Computed values

Cr on Al's site in wurtzite AlN (P63mc) (charge -1, spin 2, about C3v symmetry, nucleus: N with 4 Al at 1.87 to 1.90 Å, 4.8 Å from the atom with the most spin, mean of 6 alike) was studied in r2SCAN on HSE06 geometries, where its ¹⁴N nuclear quadrupole coupling constant equals -0.32 MHz and its net unpaired spin inside the atomic Voronoi polyhedron equals 0.004 electrons.
Within r2SCAN on HSE06 geometries, a pair made of cadmium replacing gallium and cadmium replacing gallium in wurtzite GaN (P6_3mc, hexagonal) (charge -1, spin 1/2, about Cs symmetry, nucleus: N with 2 Ga at 1.89 Å and 2 Cd at 2.19 Å, with the most spin) is found to have a ¹⁴N nuclear quadrupole coupling constant of 3.27 MHz and a net unpaired spin inside the atomic Voronoi polyhedron of 0.500 electrons.